Calculated properties

crystal & system & theory & remark & result \\
\hline
Si(100)-(2×1):H with one H bonded to each Si of every dimer & band of the O-C stretch of CH3 bonded to O (mixed with the skeletal bend at Si bonded to C, two O and Si; 3 modes per cell) at the reacting site after the step Si-H* + Si(nPr)(OMe)3 → Si-Si(nPr)(OMe)2* + MeOH, A_cell = 1.2 nm² & r2SCAN+rVV10 & the product may have lower forms & average length of the bonds undergoing the stretching vibration 1.421 angstrom; longitudinal Cartesian force constant between the bonded atoms 20.5 eV/Å²; contribution of the assigned motion to the band 38 % \\
Ru(0001) with no preadsorbed species & band of the antisymmetric N-H stretch of NH2 bonded to two Ru (one mode per cell) at the reacting site after the step NH3 → NH2* + H* (NH3 dissociates at a bond to H), A_cell = 1.0 nm² & r2SCAN+rVV10 & the product may have lower forms & average length of the bonds undergoing the stretching vibration 1.017 angstrom; longitudinal Cartesian force constant between the bonded atoms 39.7 eV/Å² \\
amorphous SiO2 with a surface OH density of 4.1 nm⁻² & band of the O-H stretch of hydrogen-bonded OH bonded to Si (the 2nd highest in wavenumber of 3 such; one mode per cell) at the reacting site after the step O-H* + SiMe2(NMe2)2 → O-SiMe(NMe2)2* + CH4, A_cell = 1.5 nm² & r2SCAN+rVV10 & one small patch, and a learned potential made the glass; the product may have lower forms & average length of the bonds undergoing the stretching vibration 0.982 angstrom; longitudinal Cartesian force constant between the bonded atoms 39.4 eV/Å²; length of the H···O hydrogen bond 1.67 angstrom \\
(-111) facet of monoclinic HfO2 hydroxylated to 2.3 terminal and 2.3 bridging OH sites per nm² & band of the Hf-O stretch of OH bonded to Hf (mixed with the torsion of OH bonded to Hf; one mode per cell) at the reacting site before the step O-H* + SiMe2(NMe2)2 → O-SiMe2(NMe2)* + HNMe2, A_cell = 1.3 nm² & PBEsol & - & average length of the bonds undergoing the stretching vibration 2.049 angstrom \\
AlN(10-10) with OH and H coadsorbed one per site on all first-layer Al and N atoms respectively & band of the antisymmetric Al-N stretch of NH bonded to three Al (mixed with the skeletal bend at NH bonded to three Al; skeletal bend at Al bonded to three N and O; 9 modes per cell), A_cell = 0.9 nm² & rev-vdW-DF2 & - & average length of the bonds undergoing the stretching vibration 1.894 angstrom \\
β-phase Si3N4 (0001) surface with areal densities of 6.0 NH2/nm² and 6.0 NH/nm² & band of the antisymmetric N-H stretch of NH2 bonded to Si (one mode per cell) at the reacting site before the step N-MoF5* + NH3 → N-MoF4(NH2)* + HF (earlier: MoF6 binds at N-H and loses F as HF; one surface proton had also moved), A_cell = 1.5 nm² & r2SCAN+rVV10 & - & average length of the bonds undergoing the stretching vibration 1.012 angstrom; longitudinal Cartesian force constant between the bonded atoms 41.8 eV/Å² \\
hydroxylated α-Al2O3(0001) surface with 15.3 bridging OH groups per nm² & band of the O-H stretch of hydrogen-bonded OH bonded to two Al (7 modes per cell), A_cell = 1.4 nm² & PBEsol & - & average length of the bonds undergoing the stretching vibration 0.989 angstrom \\
OH-covered monoclinic ZrO2(-111) (2.3 terminal OH nm⁻², 2.3 bridging OH nm⁻², 2.3 H2O nm⁻²) & band of the O-H stretch of hydrogen-bonded OH bonded to two Zr (3 modes per cell), A_cell = 1.3 nm² & r2SCAN+rVV10 & - & average length of the bonds undergoing the stretching vibration 0.976 angstrom; longitudinal Cartesian force constant between the bonded atoms 43.3 eV/Å²; length of the H···O hydrogen bond 2.13 angstrom \\
H/Si0.5Ge0.5(100)-(2×1) with two H per dimer (one on each atom) & band of the symmetric Hf-N stretch of N bonded to two C and Hf (mixed with the rock of CH3 bonded to N; one mode per cell) at the reacting site after the step Si-H* + Hf(NMe2)4 → Si-Hf(NMe2)3* + HNMe2, A_cell = 1.2 nm² & r2SCAN+rVV10 & one random arrangement of the alloy; the product may have lower forms & average length of the bonds undergoing the stretching vibration 2.010 angstrom; longitudinal Cartesian force constant between the bonded atoms 20.0 eV/Å²; contribution of the assigned motion to the band 45 % \\